DFT results

- bare ruthenium (0001) substrate, band of the bend of CH bonded to two C and Ru (the 6th highest in wavenumber of 6 such; 3 modes per cell) at the reacting site before the step C5H5* → C5H4* + H* (earlier: Cp is adsorbed alone), 1.0 nm² cell: PBEsol (remark: not checked against measurements) out-of-plane IR intensity per cell 14 km/mol
- clean Si(001)-2×1, band of the antisymmetric Si-H stretch of SiH2 bonded to Ge and Si (mixed with the Si-H stretch of SiH2 bonded to Si; one mode per cell) at the reacting site after the step Si2H6(g) → Si2H5* + H* (at the two atoms of one dimer (bare Si and bare Ge)), 2.4 nm² cell: rev-vdW-DF2 (remark: not checked against measurements; the product may have lower forms) out-of-plane IR intensity per cell 2.4 km/mol
- (0001) face of beta-Si3N4 carrying 6.0 OH sites and 6.0 NH sites per nm², band of the bend of OH bonded to Si (mixed with the antisymmetric Si-N stretch of NH bonded to two Si; Si-O stretch of OH bonded to Si; the higher in wavenumber of 2 such; one mode per cell) at the reacting site after the step O-H* + HfCl4 → O-HfCl3* + HCl, 1.5 nm² cell: rev-vdW-DF2 (remark: not checked against measurements; the product may have lower forms) out-of-plane IR intensity per cell 0.3 km/mol
- hydroxylated monoclinic HfO2(001), with 7.6 bridging OH per nm², band of the antisymmetric Hf-O stretch of O bonded to three Hf (mixed with the antisymmetric Hf-O stretch of O bonded to two Hf; the highest in wavenumber of 3 such; one mode per cell) at the reacting site after the step O-H* + (O)2HfCl2* → (O)3HfCl* + HCl (earlier: HfCl4 binds at O-H and loses Cl as HCl, then the grafted group loses Cl as HCl to another O-H; one surface proton had also moved), 1.1 nm² cell: r2SCAN+rVV10 (remark: not checked against measurements; the product may have lower forms) out-of-plane IR intensity per cell 120 km/mol
- amorphous SiO2 with 4.1 OH per nm², band of the O-H stretch of hydrogen-bonded OH bonded to Si (one mode per cell) at the reacting site after the step O-H* + O-MoOCl3* → (O)2MoOCl2* + HCl (earlier: MoOCl4 binds at O-H and loses Cl as HCl), 1.5 nm² cell: PBEsol (remark: not checked against measurements; one small patch, and a learned potential made the glass; another conformer than in r2SCAN+rVV10; the product may have lower forms; rough, from few k-points) integrated IR absorption intensity per cell, summed over both in-plane polarisations 2800 km/mol
- GaAs(110) passivated with one OH group on every outermost Ga and one H atom on every outermost As, band of the bend of OH bonded to Ga (the lower in wavenumber of 2 such; 2 modes per cell) at the reacting site after the step O-H* + MoO2Cl2 → O-MoO2Cl* + HCl, 1.4 nm² cell: r2SCAN+rVV10 (remark: not checked against measurements; the product may have lower forms) out-of-plane IR intensity per cell 53 km/mol
- amorphous InGaZnO4 with 6.9 OH per nm², band of the Si-H stretch of SiH3 bonded to O (the 2nd highest in wavenumber of 3 such; one mode per cell) at the reacting site after the step O-H* + SiH3(NiPr2) → O-SiH3* + HNiPr2, 1.2 nm² cell: r2SCAN+rVV10 (remark: not checked against measurements; one small patch, and a learned potential made the glass; the product may have lower forms) out-of-plane IR intensity per cell 32 km/mol
- bare molybdenum (110) substrate, band of the symmetric stretch of H bonded to B and Mo (mixed with the antisymmetric stretch of H bonded to B and Mo; the highest in wavenumber of 3 such; one mode per cell) at the reacting site after the step BH3 → BH2* + H*, 1.1 nm² cell: PBEsol (remark: not checked against measurements; the product may have lower forms) out-of-plane IR intensity per cell 0.0 km/mol
- Ge(100)-(2×1), with one SH and one H on each dimer, and every SH on the same side of the row, band of the bend of SH bonded to Ge (mixed with the rock of CH3 bonded to Si; one mode per cell) at the reacting site after the step S-H* + SiMe3(NMe2) → S-SiMe3* + HNMe2, 1.3 nm² cell: PBEsol (remark: not checked against measurements; the product may have lower forms; rough, from few k-points) integrated IR absorption intensity per cell, summed over both in-plane polarisations 130 km/mol
- chlorinated α-Al2O3(0001), with 5.1 terminal Cl and 5.1 bridging OH per nm², band of the antisymmetric Al-O stretch of OH bonded to three Al (7 modes per cell), 1.4 nm² cell: PBEsol (remark: not checked against measurements) out-of-plane IR intensity per cell 34 km/mol
- AlN(10-10) passivated with one NH2 group on every outermost Al and one H atom on every outermost N, band of the scissor of NH2 bonded to Hf (mixed with the scissor of NH2 bonded to Al; 3 modes per cell) at the reacting site before the step N-H* + N-Hf(NH2)3* → (N)2Hf(NH2)2* + NH3 (earlier: HfCl4 binds at N-H and loses Cl as HCl, then NH3 replaces the grafted group's Cl with NH2, releasing HCl (three times)), 0.9 nm² cell: PBEsol (remark: not checked against measurements; another conformer than in r2SCAN+rVV10; rough, from few k-points) integrated IR absorption intensity per cell, summed over both in-plane polarisations 68 km/mol
- fully OH-covered Si-face 4H-SiC(0001) surface (one OH on each surface Si), band of the O-H stretch of hydrogen-bonded OH bonded to Si (the 3rd highest in wavenumber of 3 such; one mode per cell) at the reacting site after the step O-H* + HfCl4 → O-HfCl3* + HCl, 1.0 nm² cell: r2SCAN+rVV10 (remark: not checked against measurements; an idealized termination; the product may have lower forms) out-of-plane IR intensity per cell 220 km/mol
- otherwise clean Si0.25Ge0.75(001)-2×1, band of the bend of SiH bonded to three Ge (2 modes per cell) at the reacting site before the step H* + H* → H2(g) (at neighbouring atoms of two dimers in one row (Si-H and Si-H)), 2.5 nm² cell: PBEsol (remark: not checked against measurements) out-of-plane IR intensity per cell 0.1 km/mol